DFT results

r2SCAN+D4 predicts that an arsenic-on-selenium substitution in rhombohedral ordered Cd₀.₂₅Hg₀.₇₅Se₀.₂₅Te₀.₇₅ (space group R3m) (1 out of 4) (remark: doubtful) has a substitution energy of 1.2 eV.
HISS gives a phosphorus-on-germanium substitution (next to 1 Ge, 1 Si and 2 Sn) in monoclinic ordered Sn₀.₄Si₀.₂Ge₀.₄ (space group Cm) (P doping level: 25%) a density of states within about 0.4 eV of the Fermi level of 0.181 states/eV per atom.
r²SCAN predicts that Te substituting for P (next to 1 P) in Ba5P4 (space group Cmce) (1 in 16) has a lattice constant a of 16.60 Å, a lattice constant b of 8.482 Å, a lattice constant c of 8.567 Å and a change in volume per atom of 1.816 %.
mBEEF gives orthorhombic Hf₂Ga₂Al (space group Fdd2) a calculated band gap of 0.0 eV.
GGA-PBEsol gives a bromine-on-oxygen substitution in pyrite-type iridium oxide (Br doping level: 12.5%) a density of states within about 0.4 eV of the Fermi level of 0.626 states/eV per atom.
r2SCAN+D3(BJ) gives the (100) surface of Mg2Zn3S5 (space group I-4m2) (7.7 Å film) an ionization energy of 6.5 eV.
optPBE-vdW predicts that the (100) tetragonal SrMn₂C₂ surface (space group I4/mmm) (film thickness 7.1 Å) has a density of states within about 0.2 eV of the Fermi level of 0.769 states/eV per atom, a spin polarisation near the Fermi level of -32.61 % and a largest spin moment on one atom of 2.137 μB.
r2SCAN+SOC gives a lithium-on-copper substitution in orthorhombic dicalcium cuprate (space group Immm) (1 out of 5) (remark: doubtful: it includes the strain energy of another functional's geometry) a substitution energy of -1.6 eV.
rev-vdW-DF2 predicts that trigonal HfZr₂S₆ (space group P3̄1m) has a shear modulus (Hill average) of 26.47 GPa, a Young's modulus (Hill average) of 64.34 GPa, an elastic constant C11 of 137.5 GPa, an elastic constant C12 of 26.63 GPa, an elastic constant C13 of 8.48 GPa and an elastic constant C33 of 40.20 GPa.
r²SCAN predicts that Sb substituting for P (3-fold site) in Mg2LaZnP3 (space group P63/mmc) (1 in 18) has a calculated widest gap near the Fermi level of 0.760 eV and a calculated gap between filled and empty levels of 0.760 eV.
r2SCAN+rVV10 gives the (100) surface of FeCoPtNi (space group I-4m2) (7.3 Å film) (remark: doubtful: it includes the strain energy of another functional's geometry) a surface energy of 2.7 J/m2.
HSE gives the (010) α-lead dioxide surface (space group Pbcn) (film thickness 11.9 Å) an ionization energy of 8.4 eV.